DFT results

Formula  Symmetry  Case  Theory  Remark  Ionization potential [eV]
Al1 As4 B3(11-20) slab  R3m, #160  film 7.0 angstroms in thickness  SG4  -  5.00
S4 Se2 Ti1 Zr2  Cm, #8  sheet, layer count 2  optB88-vdW  -  6.11
barium indium tantalum oxide (BaInTaO5)  -  (110) film, approximately 11 Å thick, indexed in the ordered unit cell, with Ra on the outermost Ba sites  DFT (r2SCAN)  -  5.34
K2 Pb1 S1 Se1(010) slab  P2_1/m, #11  film 10.8 angstroms in thickness  hybrid DFT (HSE06)  -  4.36
B5As3Sb2  C2  (100) surface, 11.7 Å film  DFT (r2SCAN)  -  5.42
Sr-Ca-Sn compound SrCaSn  F-43m, #216  (110) facet, film 16.3 angstroms in thickness  TASK  -  3.04
scandium silver selenide (ScAgSe2)  P2_12_12_1, #19  (010) facet, film 9.8 angstroms in thickness  hybrid DFT (HSE06)  -  6.28
calcium magnesium antimonide (CaMgSb2)  Pmmn, #59  (100) facet, film 8.7 angstroms in thickness  r²SCAN+D3(BJ)  -  3.86
ordered Sn0.8Ge0.2Te(11-20) slab  R-3m, #166  film 6.6 angstroms in thickness  DFT-PBEsol  doubtful: the cells may differ in a second way, such as a distortion that only some of them made, so their differences needn't come from the stated change  4.48
As1 Ga3 In1 N3(010) slab  Cm, #8  film 7.0 angstroms in thickness  r²SCAN+D4  -  5.30
Cd2SPo  I-42d  (110) surface, 6.7 Å film  optB88-vdW  -  5.21
ordered AlAs0.2Sb0.8(100) slab  Imm2, #44  film 8.6 angstroms in thickness  DFT (r2SCAN)  -  5.22
barium calcium uranium oxide (Ba2CaUO6)  P2_1/c, #14  (010) facet, film 9.1 angstroms in thickness  DFT-PBEsol  -  4.78
cesium indium bismuth hydride (CsInBiH)  P3m1, #156  (11-20) facet, film 9.5 angstroms in thickness  AM05  -  3.43
ordered Cd0.8Zn0.2Se0.4Te0.6(010) slab  Imm2, #44  film 4.4 angstroms in thickness  sX-LDA  -  5.98
ordered Hf0.8Ti0.2S0.2Se1.8  Cm, #8  sheet, layer count 1  r²SCAN+rVV10  -  5.85
orthorhombic CaZrO3  Pnma  (001) surface, 5.6 Å film  DFT-PBEsol  -  5.65
ordered GaP0.8Sb0.2(010) slab  Cm, #8  film 5.9 angstroms in thickness  DFT (r2SCAN)  -  5.42
B1 H3 Na1(110) slab  P-1, #2  film 11.2 angstroms in thickness  DFT-PBEsol  -  5.11
Al5NAs4  Cm  (010) surface, 7.7 Å film  WC  -  5.34
La3 N1 O1 S2(100) slab  C2/m, #12  film 7.8 angstroms in thickness  vdW-DF  -  3.72
ZrPt4S5Se5  Cm  sheet, 1 layer  SCAN+rVV10  doubtful  5.97
ordered Al0.5Ga0.5N(11-20) slab  P3m1, #156  film 4.7 angstroms in thickness  WC  -  5.41
silver copper sulfide (AgCuS)  Pnma, #62  (100) facet, film 15.9 angstroms in thickness  sX-LDA  -  4.01
CdSiPAs  Cc  (010) surface, 12.2 Å film  DFT (r2SCAN)  -  5.49
YNbO4  P2/c  (010) surface, 5.4 Å film  hybrid DFT (HSE06)  -  8.12
copper aluminum selenide (CuAlSe2)  P4_2/m, #84  (101) facet, film 8.3 angstroms in thickness  PBEsol+D3(BJ)  -  5.75
silver gold chloride (AgAuCl4)  C2/c, #15  sheet, layer count 2  HSE06+D3  -  7.87
Cd1 N2 Si1(110) slab  I-42d, #122  film 13.5 angstroms in thickness  HISS+SOC  -  6.63
ordered Ge0.5Si2.5C(11-20) slab  P3m1, #156  film 6.7 angstroms in thickness  DFT (r2SCAN)  -  4.77
BaY2NiO5  Immm  (100) surface, 3.7 Å film  hybrid DFT (HSE06)  not the ground state  5.02
cesium actinium sulfide (CsAcS2)  R-3m, #166  (11-20) facet, film 4.4 angstroms in thickness  r²SCAN+rVV10  -  4.54